Computed values

compound; case; theory; remark; result
non-crystalline In–Ga–Zn oxide with [In]:[Ga]:[Zn] = 3:2:1; "In atom (neighbours O at 2.04, 2.10, 2.10 and 2.23 Å; H at 1.89 Å; nearest metal In at 3.14 Å; 1.89 Å from the defect) at an O vacancy holding one H (charge +1; as H on metal; the missing O was bonded to 4 In; nearest metals In at 2.0 Å, In at 2.2 Å, In at 2.2 Å, In at 2.3 Å and Ga at 3.3 Å)"; r²SCAN ΔSCF; "not checked against measurements; a learned potential made the glass; without the cell's charged background, about 0.2 eV higher per unit of positive charge"; In 3d binding energy relative to the average for indium in the defect-free film 0.17 eV
amorphous indium-zinc oxide (2:1 In:Zn); "In atom (with a share of the trapped electrons; neighbours O at 2.14, 2.16, 2.21 and 2.62 Å; nearest metal Zn at 2.65 Å; 3.39 Å from the defect) at interstitial H (charge -1; as a hydroxyl; nearest metals Zn at 2.4 Å, Zn at 2.6 Å, In at 2.7 Å, In at 2.8 Å and In at 2.8 Å)"; LAK ΔSCF on r²SCAN geometries; "not checked against measurements; a learned potential made the glass; it may ionize in a larger cell; metals trap two of the electrons, and in HSE06 such forms are almost never as stable as charge +1; without the cell's charged background, about 0.2 eV higher per unit of positive charge"; In 3d binding energy relative to the average for indium in the defect-free film -0.49 eV
amorphous indium-gallium oxide (2:1 In:Ga); "In atom (with a share of the trapped electrons; neighbours O at 2.11, 2.16, 2.31 and 2.48 Å; nearest metal Ga at 2.65 Å; 1.61 Å from the defect) at an O vacancy holding one H (charge -1; as H on metal; the missing O was bonded to 2 In and 1 Ga; nearest metals In at 1.6 Å, Ga at 1.8 Å, In at 2.2 Å, In at 3.5 Å and In at 3.5 Å)"; r²SCAN ΔSCF; "not checked against measurements; a learned potential made the glass; it may ionize in a larger cell; metals trap two of the electrons, and in HSE06 such forms are almost never as stable as charge +1; without the cell's charged background, about 0.2 eV higher per unit of positive charge"; In 3d binding energy relative to the average for indium in the defect-free film -0.47 eV
non-crystalline In–Ga–Zn oxide with [In]:[Ga]:[Zn] = 3:1:1; random atom, defect-free; LAK ΔSCF on r²SCAN geometries; "not checked against measurements; a learned potential made the glass"; "avg. ΔBE(In 3d) (16 sites, vs. mean In BE of the defect-free film) 0.02 eV; ΔBE(In 3d) relative to the In mean in the defect-free film (min of 16 sites) -0.38 eV; In 3d core-level binding energy shift relative to the In average in the defect-free film (maximum over 16 sites) 0.45 eV; In 3d ΔBE spread (1σ over 16 sites) 0.26 eV; avg. ΔBE(In 3d) (9 sites bonded to 5 O, vs. mean In BE of the defect-free film) 0.14 eV; avg. ΔBE(In 3d) (7 sites bonded to 6 O, vs. mean In BE of the defect-free film) -0.12 eV"
non-crystalline In–Ga–Zn oxide with [In]:[Ga]:[Zn] = 1:2:1; "In atom (neighbours O at 2.14, 2.15, 2.19 and 2.25 Å; H at 1.76 Å; nearest metal Ga at 3.22 Å; 1.76 Å from the defect) at an O vacancy holding one H (charge -1; as H on metal; the missing O was bonded to 1 In, 1 Ga and 1 Zn; nearest metals Zn at 1.7 Å, Ga at 1.9 Å, In at 2.6 Å, Ga at 3.0 Å and Ga at 3.4 Å)"; LAK ΔSCF on r²SCAN geometries; "not checked against measurements; a learned potential made the glass; it may ionize in a larger cell; metals trap two of the electrons, and in HSE06 such forms are almost never as stable as charge +1; without the cell's charged background, about 0.2 eV higher per unit of positive charge"; In 3d binding energy relative to the average for indium in the defect-free film -0.13 eV
non-crystalline In–Ga–Zn oxide with [In]:[Ga]:[Zn] = 1:4:1; "In atom (with a share of the trapped electrons; neighbours O at 2.11, 2.17, 2.24, 2.46 and 2.46 Å; nearest metal Ga at 2.56 Å; 2.75 Å from the defect) at interstitial H (charge -1; as a hydroxyl; nearest metals In at 2.4 Å, Ga at 2.5 Å, Ga at 2.7 Å, In at 2.8 Å and In at 2.8 Å)"; LAK ΔSCF on r²SCAN geometries; "not checked against measurements; a learned potential made the glass; metals trap two of the electrons, and in HSE06 such forms are almost never as stable as charge +1; includes a lasting rearrangement of the glass; without the cell's charged background, about 0.2 eV higher per unit of positive charge"; In 3d binding energy relative to the average for indium in the defect-free film -0.43 eV
Al2O3/cation-terminated In0.5Ga0.5As(001); "In atom (bonded to 1 O at 2.37 Å, 2 As at 2.77 to 2.79 Å and 1 Al at 2.79 Å; 1.4 Å from the defect's centre; 0.1 Å into the amorphous Al2O3 from the interface) at an O vacancy (charge 0; 0.8 Å into the amorphous Al2O3 from the interface) in a stack"; HSE06 ΔSCF; "atoms' shifts narrowly missed their lab check; one small model of the interface; the alloy is an ordered stand-in; atoms move off their sites"; ΔEB(In 3d) relative to the same atom in the defect-free system -0.55 eV
amorphous In-Zn oxide (In:Zn = 5:1); "In atom (neighbours O at 2.03, 2.18, 2.22, 2.24, 2.24 and 2.32 Å; nearest metal In at 3.19 Å; 2.56 Å from the defect) at interstitial H (charge +1; as a hydroxyl; nearest metals Zn at 2.5 Å, In at 2.6 Å, In at 2.7 Å, In at 2.9 Å and In at 3.1 Å)"; HSE06 ΔSCF on r²SCAN geometries; "not checked against measurements; a learned potential made the glass; without the cell's charged background, about 0.2 eV higher per unit of positive charge"; In 3d binding energy relative to the average for indium in the defect-free film -0.18 eV
non-crystalline In–Ga–Zn oxide with [In]:[Ga]:[Zn] = 5:1:6; "In atom (with a share of the trapped electrons; neighbours O at 2.06, 2.13 and 2.15 Å; nearest metal In at 2.73 Å; 2.67 Å from the defect) at interstitial H (charge -1; as a hydroxyl; nearest metals Zn at 2.6 Å, In at 2.7 Å, Ga at 2.8 Å, Zn at 2.8 Å and In at 2.8 Å)"; LAK ΔSCF on r²SCAN geometries; "not checked against measurements; a learned potential made the glass; it may ionize in a larger cell; metals trap two of the electrons, and in HSE06 such forms are almost never as stable as charge +1; without the cell's charged background, about 0.2 eV higher per unit of positive charge"; In 3d binding energy relative to the average for indium in the defect-free film -0.51 eV
non-crystalline In–Ga–Zn oxide with [In]:[Ga]:[Zn] = 5:1:3; "In atom (with a share of the trapped electrons; neighbours O at 2.14, 2.21, 2.25, 2.35 and 2.48 Å; nearest metal In at 2.84 Å; 2.5 Å from the defect) at interstitial H (charge -1; as a hydroxyl; nearest metals In at 2.5 Å, In at 2.5 Å, Zn at 2.5 Å, In at 2.6 Å and In at 2.7 Å)"; r²SCAN ΔSCF; "not checked against measurements; a learned potential made the glass; it may ionize in a larger cell; metals trap two of the electrons, and in HSE06 such forms are almost never as stable as charge +1; includes a lasting rearrangement of the glass; without the cell's charged background, about 0.2 eV higher per unit of positive charge"; In 3d binding energy relative to the average for indium in the defect-free film -0.67 eV
In2O3 with an amorphous structure; "In atom (with a share of the trapped electrons; neighbours O at 2.08, 2.13, 2.17 and 2.59 Å; nearest metal In at 2.89 Å; 1.43 Å from the defect) at an O vacancy with one H 3.3 Å away (charge -1; as H on metal; the missing O was bonded to 3 In; the metals nearest to the vacant site are In at 1.4 Å, In at 1.9 Å, In at 2.3 Å, In at 3.1 Å and In at 3.8 Å)"; r²SCAN ΔSCF; "not checked against measurements; a learned potential made the glass; metals trap two of the electrons, and in HSE06 such forms are almost never as stable as charge +1; without the cell's charged background, about 0.2 eV higher per unit of positive charge"; In 3d binding energy relative to the average for indium in the defect-free film -0.07 eV
non-crystalline In–Ga–Zn oxide with [In]:[Ga]:[Zn] = 10:1:1; "In atom (neighbours O at 2.11, 2.17, 2.20 and 2.26 Å; H at 1.92 Å; nearest metal In at 3.16 Å; 1.92 Å from the defect) at interstitial H (charge -1; as H on metal; nearest metals In at 1.9 Å, In at 2.0 Å, Zn at 2.5 Å, In at 3.0 Å and In at 3.6 Å)"; r²SCAN ΔSCF; "not checked against measurements; a learned potential made the glass; usually not the lowest form at this charge; without the cell's charged background, about 0.2 eV higher per unit of positive charge"; In 3d binding energy relative to the average for indium in the defect-free film 0.25 eV